Computed values

(10-10)-oriented O$_8$SiSrV$_2$ surface (space group P-3), 9.2-Å-thick slab by PBEsol -> ionization potential (IP) 8.35 eV
ScTe$_2$Y$_2$ (space group P4/mbm), substitutional Hf impurity at the Y site (Hf$_\text{Y}$), on 1 of 12 sublattice sites by HSE06 -> DOS near E$_F$ (about ±0.4 eV) 0.656 states/eV per atom
Sn3Ge2Si (space group Cm), (010) surface, 8.6 Å film, hydrogen-capped by PBEsol -> ionization potential (IP) 4.58 eV
CGa$_2$V$_3$ (space group P4$_1$32), substitutional In impurity at the Ga site (In$_\text{Ga}$), on 1 of 8 sublattice sites by SevenNet-0+D3(BJ) (machine-learned potential) -> energy of substitution 1.10 eV
(110)-oriented HfNb$_5$Ta$_4$ surface (space group P4/mmm), 9.3-Å-thick slab by r2SCAN -> surface energy 2.24 J m-2
Mo$_5$Ta$_{11}$ (space group Pm), neutral vacant Ta site (Va$_\text{Ta}$) (site 5 of 8), cell size N$_{atoms}$ = 32 by r2SCAN -> maximum host-atom displacement 0.136 angstrom
Ga2AlN2As (space group Pm), neutral Al-on-Ga antisite (site 3 of 4), 24-atom cell by r2SCAN+D4 -> DOS near E$_F$ (about ±0.4 eV) 0.065 states/eV per atom
(100)-oriented NbPd$_2$ surface (space group I4/mmm), 5.0-Å-thick slab by HSE06 -> DOS near E$_F$ (about ±0.2 eV) 0.396 states/eV per atom
BiF$_6$Fr$_2$ (space group P-3m1) by r2SCAN -> formation energy from the elements -2.61 eV/atom
Al$_3$Ca$_3$PtSn$_2$ (space group P-62m) by LDA -> DOS near E$_F$ (about ±0.2 eV) 0.373 states/eV per atom
BiSb$_3$Se$_4$Te$_2$ (space group Cm) by rev-vdW-DF2 (remark: doubtful: the gap is so narrow that the bands may be inverted) -> direction-averaged hole mass m$_h$ (harmonic mean) 0.142 m_e
Ir$_3$Ti$_4$, slab cut parallel to the (10-10) plane, thickness of about 13 Å, with substitution of the outermost Ti by Zr by r2SCAN -> work function φ 3.35 eV
HfSTe (space group P3m1), 2D form, 3 layers thick by HSE12s -> calculated minimum direct band gap 1.181 eV
ordered Cd$_{0.75}$Zn$_{0.25}$Se$_{0.25}$Te$_{0.75}$ (space group Pmm2), substitutional Bi impurity at the Te site (Bi$_\text{Te}$) (next to 3 Cd and 1 Zn), on 1 of 12 sublattice sites by r2SCAN+D3(BJ) -> net spin magnetisation per cell 1 μ_B, maximum atom-resolved spin moment 0.199 μ_B
Cs2TlAs (space group P21/m), (010) surface, 7.5 Å film by r2SCAN -> ionization potential (IP) 2.44 eV
Bi2Se3 (space group P21/m), (100) surface, 21.7 Å film by HSEsol -> CBM depth below vacuum 4.57 eV
Ba4SbTe2Cl (space group I4/mmm) by PBEsol (remark: doubtful) -> average electron effective mass 0.36 m_e
(101)-oriented AuPt surface (space group P4/nmm), 10.6-Å-thick slab by PBEsol -> surface energy 1.53 J m-2
NbVGe2Sb2 (space group P4mm), Ti substituting for Nb, 1 in 4 by r2SCAN -> unit-cell edge length a 3.679 angstrom, lattice parameter c 8.059 angstrom, mean distance between the dopant and its 9 nearest neighbours 2.814 angstrom, change in average atomic volume -0.223 %
CoPdZn6 (space group P4/mmm), neutral Pd vacancy, 32-atom cell by r2SCAN -> mean radial displacement of the defect's first coordination shell (positive outward) -0.035 angstrom, maximum host-atom displacement 0.068 angstrom
iron(II) fluoride (space group Pbcn) by HSE06 (remark: not the ground state; doubtful: it includes the strain energy of another functional's geometry) -> formation energy from the elements -2.49 eV/atom; vs lab value: FeF2 (P42/mnm): formation enthalpy -711.3 kJ/mol (298 K)
Al$_6$CuRu (space group P2/m), neutral vacant Ru site (Va$_\text{Ru}$), 32-atom supercell, referenced to the pure elements by N12 -> defect formation energy 2.13 eV
AlHfPt$_5$ (space group P4/mmm), neutral Hf-on-Al antisite defect (Hf$_\text{Al}$), 28-atom supercell, referenced to the pure elements by PET-OMat-S (machine-learned potential) -> defect formation energy 0.93 eV
Ga$_2$NSc$_6$ (space group Fm-3m) by LDA -> DOS near E$_F$ (about ±0.2 eV) 0.833 states/eV per atom
Au$_2$Ga$_4$Sc$_3$ (space group C2/m), substitutional Si impurity at the Ga site (Si$_\text{Ga}$) (next to 1 Au and 2 Ga), on 1 of 16 sublattice sites by PBEsol -> energy of substitution 0.07 eV
silicon telluride (space group P-31m), 2D form, 2 layers thick by rVV10 -> DOS near E$_F$ (about ±0.2 eV) 0.380 states/eV per atom
Hf2TaAu (space group P4/mmm), (110) surface, 4.7 Å film by PBEsol -> work function φ 4.11 eV
Ba3Al2GeSi (space group C2/c) by BEEF-vdW -> DOS near E$_F$ (about ±0.4 eV) 0.485 states/eV per atom
CaCu$_2$O$_4$ (space group Pmna), substitutional S impurity at the O site (S$_\text{O}$) (site 1 of 2), on 1 of 16 sublattice sites by HSE06 -> unit-cell edge length a 5.303 angstrom, unit cell dimension b 4.382 angstrom, lattice parameter c 7.897 angstrom, mean distance between the dopant and its 2 nearest neighbours 2.095 angstrom, change in average atomic volume 6.593 %
Rh2Pd13 (space group P-1), (100) surface, 9.0 Å film by HISS -> DOS near E$_F$ (about ±0.2 eV) 0.340 states/eV per atom, spin polarisation of the electronic states near the Fermi level -51.25 %, maximum atom-resolved spin moment 1.802 μ_B
Ba2AuCu (space group Amm2) by r2SCAN -> DOS near E$_F$ (about ±0.2 eV) 0.719 states/eV per atom, mean Fermi speed 4.314 10⁵ m/s
In$_2$ScZn (space group P4/mmm), neutral interstitial B (B$_\text{i}$), cell size N$_{atoms}$ = 32 by r2SCAN -> maximum host-atom displacement 0.147 angstrom